First-principles data

Compound  Space group  Case  Functional  Remark  Result
4H-silicon carbide  -  B-F pair (B_C–F_i), 4H polytype, charge +2, Cs symmetry, local vibrational mode: the 2nd highest of 2, an asymmetric Si-B-Si stretch  RPBE at r2SCAN's lattice  -  harmonic vibrational frequency 1013 cm^-1
Si2CN4 (silicon carbodiimide nitride)  Aea2  substitutional Ru impurity at the Si site (Ru_Si), Δμi = 0 for all elements, relative to the elemental phases  rev-vdW-DF2 with HSE06 band edges  not checked against measurements  formation energy (EF = Eg/2) 6.32 eV; ground-state defect charge for EF − EV = Eg/2 0.00 e
Al8Mo3  C2/m  single Mo self-diffusion hop by the vacancy mechanism, Mo(2a) → Mo(2a) jump, distance 3.63 Å, fractional displacement (0, -1, 0), cell angle β = 101°  RPBE + a wind-force scattering model  the same calculation in r2SCAN missed its lab check; may be far off, as the crystal has few carriers; rough, as the atom's moment jumps along the path; rough, as its electronic state may switch along the path; not relaxed in its magnetic state; another atom leaves its site on the way; its sign is often wrong in transition metals  electron-wind coefficient K = Z*_wind ρ for current along the jump (negative for a push along the electron flow) 3068 μΩ·cm
perovskite CaTiO3 with 4 Nd for Ca and 4 Al for Ti in 8 formula units  -  one quasi-random cell, stress-free, space group P1, pseudocubic axes a ≤ b ≤ c, single domain at 0 K and fixed strain  LDA  the same calculation in r2SCAN+rVV10 missed its lab check; the perovskite cell's tilts and polarity may come from its cation order; the cell is polar, so this may be a frozen ferroelectric's response; r2SCAN+rVV10 overestimates undoped CaTiO3's permittivity  smallest principal static dielectric constant εs,min 30.6; intermediate principal static dielectric constant 37.7; maximum static dielectric eigenvalue ε_max 39.0
gaseous LiMe  -  name: methyllithium  binary-encounter-Bethe (BEB) theory on G0W0 levels//ωB97X-D3(BJ)  not checked against measurements  ionization rate constant Kiz for Maxwellian electrons at Te = 2 eV 8.1e-16 m³/s; ionization rate constant Kiz for Maxwellian electrons at Te = 3 eV 4.1e-15 m³/s; ionization rate constant Kiz for Maxwellian electrons at Te = 5 eV 1.8e-14 m³/s; ionization rate constant Kiz for Maxwellian electrons at Te = 10 eV 6.6e-14 m³/s
bare Si0.5Ge0.5(100), with buckled dimers (p(2×2))  -  Cl atom (bonded to Si, and to Si of the surface) of intact adsorbed Si2Cl6, coverage 0.82 per nm²  r2SCAN+rVV10  one random arrangement of the alloy; at best metastable, as a reacted form is lower  Cl-Si bond distance 2.34 Å; adsorbate–surface Cl–Si bond length 2.26 Å; vertical offset Δz from the highest non-H atom of the pre-adsorption surface 1.4 Å
rearranged form of amorphous InGaZnO4 with OH, then modified (added HF: 5.2 per nm²)  -  recoil ejection of F from the surface, kick along the outward normal to the F atom, which has 1 F-Zn bond to the surface and lies 0.69 Å below the highest atom, 1.16 nm² cell at 0 K, one trajectory after a recoil of 6.383 eV  r2SCAN molecular dynamics  the fragment may still share charge with the slab where its flight was stopped; a learned potential made the glass  maximum restoring force on the F atom 1.49 eV/Å; vertical rise Δz of F at maximum force 2.41 Å; angle between the flight direction and the surface normal as the F comes clear 22 degrees; surface-parallel component of the F kinetic energy at escape 0.25 eV; kinetic energy in the slab upon escape of the fluorine atom 0.54 eV; greatest atomic displacement in the substrate at the instant the recoiling F escapes 1.57 Å
fluorinated monoclinic HfO2(-111) surface with 18.3 F atoms per nm²  -  recoil ejection of HfF from the surface, kick 25° from the outward normal at a random open azimuth to the group HfF as a whole, which has 3 Hf-O and 4 Hf-F bonds to the surface and whose Hf lies 1.78 Å below the highest atom, 1.31 nm² cell at 0 K, one trajectory after a recoil of 13.0 eV, the departing fragment being the kicked atoms with any ligands that hung on them, less any that have broken away  r2SCAN molecular dynamics  may be off, as the trajectory didn't conserve energy well  maximum decelerating force on the outgoing fragment 4.60 eV/Å; rise of the leaving fragment at the point of greatest force pulling it back 2.30 Å
MgF2 (110)  -  ligand transfer F* + Al(CH3)3 → CH3* + AlF(CH3)2, which hands CH3 to a top Mg atom (originally bonded to 5 F; already with 1 CH3 in place of as many F), 1.58 nm² surface cell  r2SCAN+rVV10  not checked against measurements; a state may be metastable  reaction energy ΔE = E(separated products) − E(separated reactants), lowest-energy surface structure found 1.47 eV
GeS2 with an amorphous structure  -  reaction Ge-S + H2S → Ge-SH + H-S of one molecule with one Ge-S bond, for one 2.42 Å Ge–S bond selected for low product energy, attacked Ge coordinated by 2 S, leaving S by 2 Ge, Ge–S–Ge angle 89°  r2SCAN+rVV10  this method missed its lab check on reaction energies; a learned potential made the glass; other bonds change too; the search may have missed a lower form  Gibbs free energy of reaction at 25 °C with each gas at 1 bar 0.33 eV; Gibbs free energy of reaction at 400 °C with each gas at 1 bar 0.89 eV; Gibbs free energy of reaction at 900 °C with each gas at 1 bar 1.59 eV
interstitial W atom in phosphosilicate glass with P/Si ratio 1/8  -  charge state q = 0, arithmetic mean over cells  r²SCAN  the glass is a bond-switching model; an electronic state is unsure  QTAIM charge of W at the transition state of migration 1.45 e; total magnetisation at the diffusion saddle point 0.7 μB; closest-atom distance from W in the transition-state configuration for migration 1.83 Å; strain energy of the amorphous host at the migration saddle point 10.69 eV
HfAl2O5 with an amorphous structure  -  one Ar atom, static geometry at the minimum-energy site of one simulation cell, centre 0.74 Å from the closest atom of the guest-free glass, closest contact Ar···O = 2.59 Å  r2SCAN+rVV10  a learned potential made the glass; bonds of the glass change; counted from a lower form of the glass  highest harmonic eigenfrequency of the guest with the glass immobilised 240 cm^-1; harmonic vibrational frequency of the guest's 2nd highest mode with the glass atoms frozen 180 cm^-1; guest harm. vib. freq. (3rd highest, glass fixed) 170 cm^-1